Calculated properties

At the HSE06 level, W3P [I-42m] shows a density of states N(E) averaged over approximately E_F ± 0.4 eV of 0.483 states/eV per atom.
According to HSEsol, a neutral iridium-on-indium antisite (Ir_In) in Ir3RhIn4 [#139] (32-atom cell) has a density of states N(E) averaged over approximately E_F ± 0.4 eV of 0.400 states/eV per atom.
At the r²SCAN level, BaMgZn2Ga2 [#164] shows a density of states N(E) averaged over approximately E_F ± 0.4 eV of 0.423 states/eV per atom.
According to vdW-DF3-opt2, Hf substituting for La (site 1 of 2) in LaAlGe [P63/mmc] (1 in 12) has a density of states N(E) averaged over approximately E_F ± 0.4 eV of 0.420 states/eV per atom.
According to optB86b-vdW, BaMgGa4 [#191] has a density of states N(E) averaged over approximately E_F ± 0.4 eV of 0.471 states/eV per atom.
At the r²SCAN level, aluminum on the zinc site (Al_Zn) (6-fold site) in SrZn5 [#191] (1 in 30) shows a density of states N(E) averaged over approximately E_F ± 0.4 eV of 0.346 states/eV per atom.
At the HSE06 level, lutetium on the strontium site (Lu_Sr) in SrCuO2 [#63] (1 in 8) (remark: doubtful: the cells may differ in a second way, such as a distortion that only some of them made, so their differences needn't come from the stated change) shows a density of states N(E) averaged over approximately E_F ± 0.4 eV of 0.112 states/eV per atom.
At the HSE06 level, Cs4CaF5 [#87] shows a density of states N(E) averaged over approximately E_F ± 0.4 eV of 0.128 states/eV per atom.